Simulation summary

We ran r2SCAN on the 193Ir Mössbauer resonance in CuIr2Mg (C2/m) and found that its Ir isomer shift relative to Ir metal is 0.24 mm/s.
When the 193Ir Mössbauer spectrum of Sc2NiIrGa4 (Amm2) is calculated with r2SCAN, the Ir isomer shift relative to Ir metal is 0.54 mm/s.
We ran r2SCAN on the 193Ir Mössbauer spectrum of Mn5Ir (C2/m) and found that its Ir isomer shift relative to Ir metal is 0.94 mm/s.
When the 193Ir Mössbauer resonance in In5IrRh4 (P4/mmm) is calculated with r2SCAN, the Ir isomer shift relative to Ir metal is -1.52 mm/s.
We ran r2SCAN on the 193Ir Mössbauer resonance in Ir2Zr3 (P-3m1) and found that its Ir isomer shift relative to Ir metal is 2.34 mm/s.
We ran r2SCAN on the 193Ir Mössbauer resonance in Ir2Ca2B (Immm) and found that its Ir isomer shift relative to Ir metal is 0.64 mm/s.
When the 193Ir Mössbauer spectrum of Ca2CoIr2 (Immm) is calculated with r2SCAN, the Ir isomer shift relative to Ir metal is 2.17 mm/s.
When the 193Ir Mössbauer resonance in VIrSe4 (Cm) is calculated with r²SCAN+rVV10, the Ir isomer shift relative to Ir metal is -0.49 mm/s.
We ran r²SCAN+rVV10 on the 193Ir Mössbauer resonance in IrLaCa2 (Cmcm) and found that its Ir isomer shift relative to Ir metal is 2.67 mm/s.
When the 193Ir Mössbauer resonance in Sn4IrNi (P4/mmm) is calculated with r2SCAN, the Ir isomer shift relative to Ir metal is -0.27 mm/s.
When the 193Ir Mössbauer spectrum of Ba2Ir2Sn2N (C2/m) is calculated with r2SCAN, the Ir isomer shift relative to Ir metal is 0.72 mm/s.
When the 193Ir Mössbauer resonance in Ir2TiZr2 (Immm) is calculated with r2SCAN, the Ir isomer shift relative to Ir metal is 2.18 mm/s.